DFT results

Ta2O5 glass, reaction Ta-O + H2 → Ta-H + H-O of one molecule with one Ta-O bond, at one 1.95 Å bond picked as typical, with the attacked Ta bonded to 6 O, and the leaving O to 2 Ta at an angle of 145° to the bond, with the molecule beside it, before it reacts by r²SCAN+rVV10 (remark: a learned potential made the glass) => interatomic distance from the attacked Ta center to the leaving-group O 1.94 Å, distance between the attacked Ta and the attacking H of the molecule 3.26 Å, interatomic distance between the reacting molecule's attacking H and the migrating H 0.75 Å, separation between the departing oxygen and the hydrogen being transferred 3.53 Å
hydroxylated monoclinic ZrO2(-111), with 4.5 bridging OH per nm², reaction [C6H6N]* + Ru(tmm)(CO)3 → [C6H6N]Ru(tmm)(CO)2* + CO (Ru(tmm)(CO)3 = tricarbonyl(trimethylenemethane)ruthenium) at a full inhibitor layer of aniline (bound by aniline + OH* → C6H6N* + H2O; 2.3 per nm²), less one molecule per cell,, 1.33 nm² cell, gas at 10 Pa by transition-state theory on ωB97M-V//r²SCAN+rVV10 (remark: not checked against measurements; an unconfirmed saddle; with estimated vibrations) => decadic logarithm of the rate coefficient in s⁻¹ for reaction out of the adsorbed state at 250 °C -6.7
surface reaction Al(CH3CH(CH2)CH3)F2(ads) → AlF2(ads) + CH3CH(CH2)CH3(ads) on the Al termination of Al3Ta(110) by optB88-vdW//rev-vdW-DF2 (remark: the same calculation in rev-vdW-DF2 missed its lab check; an earlier saddle may be higher) => activation barrier relative to the adsorbed reactant 1.01 eV, E_a,app (from the gas-phase reactant) -1.30 eV
β-Si3N4 (P63/m), Sb on N's site, on the N site with 3 Si neighbours at a mean 1.74 Å, net spin 0 μB at charge 0 and 1 μB at charge -1 by DD-r²SCAN (remark: it has rearranged away from the named sites; one charge is never the lowest (negative U)) => (-1/0) level relative to the valence band maximum 5.49 eV, (-1/0) level's depth below the conduction band minimum 1.47 eV
MgO/CaO superlattice (rock salt, (111) orientation), 1 and 1 cation planes in turn, stress-free, space group R-3m, pseudocubic axes a ≤ b ≤ c by DFT (LDA) (remark: not checked against measurements) => unit cell parameter a 4.446 Å, length of lattice vector b 4.446 Å, c lattice parameter 4.446 Å, cell volume divided by the number of formula units 21.97 Å3, max(abs(α − 90°), abs(β − 90°), abs(γ − 90°)) 0.1 deg
Nb4N3 (I4/mmm), vacancy-mediated aluminum diffusion, on Nb's site, paired with a vacancy of Nb by DFT-r2SCAN => net Bader charge of the Al atom in the transition state 2.29 e, Al magnetic moment at the saddle point 0.0 μ_B, transition-state relaxation volume -5.9 Å3, d_min(Al-N) at the TS 2.01 Å
zincite (ZnO), vanadium incorporated on the zinc sublattice, charge +2, spin 1/2, about Cs symmetry, nucleus: V with 4 O at 1.80 to 1.82 Å, part of the defect and with the most spin by DFT-HSE06 (remark: not checked against measurements) => ⁵¹V quadrupolar coupling constant -8.79 MHz, quadrupole asymmetry parameter 0.11
a-HfO2 with a surface OH coverage of 6.7 per nm², H2O adsorbed on a full inhibitor layer of butylphosphonic acid (bound by BuPO3H2 + OH* → PC4H10O3* + H2O; 3.3 per nm²), 1.19 nm² cell by r²SCAN+rVV10 (remark: includes a rearrangement of the surface; one patch of a glass that a learned potential made) => dipole moment change per cell upon adsorption (positive end outward = positive) 0.09 e Å, zero-point energy correction to the adsorption energy 0.11 eV, adsorption entropy ΔS_ads at 250 °C and 1 bar, harmonic approximation -164 J/(mol K)
InGaZnO4 in the amorphous phase, O atom (neighbours Ga at 1.95 Å (which has 4 O), In at 2.12 Å (4 O), In at 2.18 Å (5 O), In at 2.41 Å (4 O); 2.93 Å from the defect) at an O vacancy (charge +1; the missing O was bonded to 2 In and 1 Ga; nearest metals In at 2.1 Å, In at 2.2 Å, Ga at 3.0 Å, In at 3.2 Å and Ga at 3.5 Å) by LAK on r²SCAN geometries (remark: a learned potential made the glass; it may ionize in a larger cell; this form is never the stable one in HSE06) => atomic s spin population ρ_s in the PAW sphere 0.015 electrons, p contribution to the atom's net spin in its projector augmented-wave (PAW) sphere 0.074 electrons
gaseous InH(OMe)⁺, singlet, cation of: hydrido(methoxo)indium by ωB97X-D3(BJ) => ZPE 1.317 eV, harmonic frequency of the softest vibrational mode 73 1/cm, highest harmonic frequency 3183 1/cm
CrB-type NbB, averaged over orientations, single crystal with fully diffuse surfaces by RPBE + a Boltzmann size-effect model (remark: not checked against measurements; its bulk resistivity comes from a calculation that missed its lab check) => square-wire resistivity at 295 K and 5 nm linewidth 39.8 μΩ cm, square-wire resistivity at 295 K and 10 nm linewidth 25.0 μΩ cm, square-wire resistivity at 295 K and 20 nm linewidth 17.5 μΩ cm, square-wire resistivity at 295 K and 50 nm linewidth 13.0 μΩ cm
reaction of Al(C2H5)3 with HCOOH to form Al(C2H5)2(HCOO) and C2H6 in the gas phase by ωB97X-D3(BJ) => length of the newly formed Al–O bond in the first product 1.94 Å, Al-O Mayer BO (bond formed, product 1) 1.18, Hirshfeld partial charge on the Al atom of the first product 0.54 e, r(H–C) for the bond formed in the second product 1.10 Å, Mayer bond order between the newly bonded H and C atoms in the second product 0.98
isolated Se⁰–Te⁰ atom pair, lowest electronic state found, relative to the separate atoms by scalar-relativistic LDA (remark: not checked against measurements) => V(r = 0.3 Å) 10432.2 eV, V(r = 0.35 Å) 7085.3 eV, V(r = 0.4 Å) 4976.4 eV, V(r = 0.45 Å) 3501.6 eV, V(r = 0.5 Å) 2538.5 eV, V(r = 0.6 Å) 1440.0 eV
an extra Rh atom in amorphous Ru72B28, relaxed from the largest voids, mean over sites by DFT-r2SCAN (remark: not checked against measurements; a learned potential made the glass) => E_sol (ref. bulk Rh) 0.79 eV
the gas-phase dissociation HfCl3(OiPr)⁻ → HfCl2(OiPr) + Cl⁻ by ωB97M-V//ωB97X-D3(BJ) (remark: not checked against measurements) => D(0 K) 2.35 eV
hydrogen-terminated silicon (111) surface with a single hydrogen atom on every outermost silicon atom, ordered monolayer of the alkyne C14H26 (Si-H* + R-C≡CH → Si-CH=CHR*, R = dodecyl) by BEEF-vdW on rev-vdW-DF2 geometries (remark: this kind of calculation missed its lab check) => surface coverage that minimizes the energy per molecule (out of 3.13, 3.91 and 5.21) 3.91 molecules/nm²
isolated Ni adatom on a 1T-HfS2 monolayer by rev-vdW-DF2 (remark: the same calculation in r2SCAN+rVV10 missed its lab check on barriers) => hopping barrier along the easiest diffusion direction 0.943 eV
reaction 20 CuAl2(s) + [Al(N(CH3)2)3]2(g) → 4 Al4C3(s) + 20 CuAl(s) + 6 AlN(s) + 18 H2(g) by r²SCAN+rVV10//rev-vdW-DF2 (remark: this method missed its lab check, putting depositions too far uphill) => ΔE_elec of reaction -15.95 eV, ΔG_rxn (200 °C, each gas at 1 bar) -27.90 eV, ΔG_rxn (300 °C, each gas at 1 bar) -29.53 eV, ΔG_rxn (400 °C, each gas at 1 bar) -31.19 eV
the second transition state in the aqueous cleavage of the Sn-O bond of Sn(OH)3-OIn(OH)2(H2O) (a cluster model of an oxide of In, Ga, Zn or Sn, such as IGZO or ITO) by HF, 3 further explicit waters, etchant at 1 mol/L, a path on which the metal first binds the new group; at this point: Sn-O breaks by B3LYP-D4/C-PCM => Sn–O distance to the leaving group 3.053 Å, magnitude of the imaginary vibrational frequency 108 1/cm
Zn/O co-doped Al0.75Sc0.25N (4.17% Zn on metal sites, 4.17% O on anion sites) constrained to the flat-layered hexagonal geometry, stress-free, one quasi-random Al34Sc12Zn2N46O2 cell by r²SCAN+rVV10 (remark: not checked against measurements) => a lattice parameter 3.396 Å, c-axis lattice constant 4.270 Å
gas-phase dissociative ionization e⁻ + MoCp2(OMe) → MoCp(OMe)⁺ + Cp + 2 e⁻ by B2GP-PLYP-D3(BJ)//ωB97X-D3(BJ) (remark: not checked against measurements) => thermodynamic threshold (T = 0 K) 9.33 eV
(2×1)-reconstructed Si0.5Ge0.5(100) with each dimer atom capped by a single H, S atom (in F4S, which has no bond to the surface; bonded to 4 F) of reacted SF6 (split into F4S (with no bond to the surface) and 2 × F (on Si)), coverage 0.82 per nm² by r²SCAN on r²SCAN+rVV10 geometries (remark: one random arrangement of the alloy; other products may be lower; less sure, as electrons probably drifted into a level that the hole pulls down; a charge-transfer final state, so the main line may lie higher) => final-state partial charge on S from Bader analysis, including the charge of the core hole 1.99 e, change in adsorbate Bader electron population from the ground state to the core-hole state (overestimates electron transfer) 0.68
the reaction P2* → 2 P* on Ni-terminated δ-Ni2Si(100) (axes b < a < c) by harmonic transition-state theory on RPBE//rev-vdW-DF2 (remark: the saddle has no imaginary mode on a rigid slab; the barrier may be too low, as DFT didn't follow the whole path) => decadic logarithm of the forward rate coefficient in s⁻¹ at 200 °C 11.3, decadic logarithm of the forward rate coefficient in s⁻¹ at 300 °C 11.6, decadic logarithm of the forward rate coefficient in s⁻¹ at 400 °C 11.8
cubic Y2O3 (Ia-3), magnesium incorporated on the yttrium sublattice, on the 24d site with 6 O neighbours at a mean 2.28 Å by DFT-r2SCAN => number of unpaired electrons in the +1 charge state 0.0, number of unpaired electrons in the 0 charge state 1, number of unpaired electrons in the -1 charge state 0.0
the gas-phase dissociation iPr⁻ → CMe2⁻ + H, parent molecule: isopropyl radical by ωB97M-V//ωB97X-D3(BJ) (remark: not checked against measurements; more diffuse functions might bind the anion more; the ion is at best metastable) => D(0 K) 3.82 eV
a-TiO2 with a surface OH coverage of 4.1 per nm², HfCl4 adsorbed on a full inhibitor layer of ethanol (bound by EtOH + OH* → C2H5O* + H2O; 4.1 per nm²), 1.46 nm² cell by rev-vdW-DF2//r²SCAN+rVV10 (remark: not checked against measurements; includes a rearrangement of the surface; one patch of a glass that a learned potential made) => molecular adsorption energy (negative if bound) -1.52 eV
BN (F-43m), zinc interstitial, charge +2 by HSE06 (partly with r²SCAN force constants) + T-matrix (remark: not checked against measurements; the defect's scattering is probably a little low; a weak resonance can come from the cell's size; from a small supercell, whose images affect the defect strongly) => phonon-scattering resonance frequency f_res 4.8 THz
hydroxylated α-Al2O3(0001) with a bridging OH density of 15.3 nm⁻², band of the rock of CH3 bonded to C (the higher in wavenumber of 2 such; 3 modes per cell) at the reacting site after the step O-H* + Hf(MeCp)2Me(OMe) → O-Hf(MeCp)2(OMe)* + CH4, 1.4 nm² cell by rev-vdW-DF2 (remark: not checked against measurements; the product may have lower forms) => out-of-plane IR intensity per cell 12 km/mol
interstitial Ga solute atom in hydrogenated amorphous silicon carbonitride SiCN:H (39% H), mean over cells' lowest sites by PBEsol on r²SCAN geometries (remark: not checked against measurements; the glass is a bond-switching model) => (0/+1) level relative to the valence band maximum 2.05 eV
grain-boundary Co in bcc W, S3 (111)[1-10] symmetric tilt boundary, one solute atom per 0.70 nm² by DFT-r2SCAN (remark: not checked against measurements) => surface segregation energy from a substitutional site in bulk W, solute at its most stable site on either fracture surface (negative if bound) -1.32 eV
near-interfacial V_O defect containing 2 added F atoms, a-Al2O3 on a-InGaZnO4, 6.6 Å into the amorphous InGaZnO4 from interface 2 by DFT-r2SCAN (remark: one site in one model; a lower structure may be missing; not checked against measurements) => E_reaction (passivation, F2 reservoir) at E_F = E_midgap of amorphous InGaZnO4, negative for exothermic -6.06 eV, E_pass for passivation with 2 HF molecules and H2 evolution, negative if exothermic, E_F = midgap of amorphous InGaZnO4 -0.42 eV
the reaction Ru(EtCp)(dmpd)* → Ru(EtCp)* + dmpd* on Ru(0001) precovered with 5.0 O per nm², 1.59 nm² cell, dmpd: 2,4-dimethylpentadienyl by harmonic transition-state theory on r²SCAN+rVV10//rev-vdW-DF2 (remark: the same calculation in rev-vdW-DF2 missed its lab check on clean surfaces' barriers; the barrier may be too high, as the path starts above the reactants' lowest state; the path may rise further; only an estimate, as no saddle converged; may be too fast, as any rise to the separated fragments isn't counted) => decadic logarithm of the forward rate coefficient in s⁻¹ at 200 °C -7.8, decadic logarithm of the forward rate coefficient in s⁻¹ at 300 °C -4.3, decadic logarithm of the forward rate coefficient in s⁻¹ at 400 °C -1.9, decadic logarithm of the reactive sticking coefficient at 300 °C in the absence of blocking by the layer -5.6